First-principles data

NaLiLa6Co4Zn2B4 in #99 by r2SCAN+rVV10 => incompressibility 41 GPa
ZrMnGe in #189 by r²SCAN => incompressibility 119 GPa
Sc2Hf3Co3Cu2Sn2Sb3 in #160 by r²SCAN => incompressibility 126 GPa
MoTeS in #58 by r2SCAN+rVV10 => incompressibility 47 GPa
NiPd3Be4 in #123 by r²SCAN => incompressibility 189 GPa
Ta2Te in P4/nmm by r2SCAN+rVV10 => incompressibility 73 GPa
MnV4O8(AsO4)3 in #81 by r2SCAN+rVV10 => incompressibility 52 GPa
Ba7Bi2O12 in #155 by r2SCAN+rVV10 => incompressibility 80 GPa
Cs2Sc6Te9 in #189 by r2SCAN+rVV10 => incompressibility 33 GPa
Ba3Ho2O5Cl2 in #139 by r²SCAN => incompressibility 73 GPa
MoBe2 in #227 by GGA-PBEsol => incompressibility 209 GPa
MgIn5 in #140 by r2SCAN+rVV10 => incompressibility 44 GPa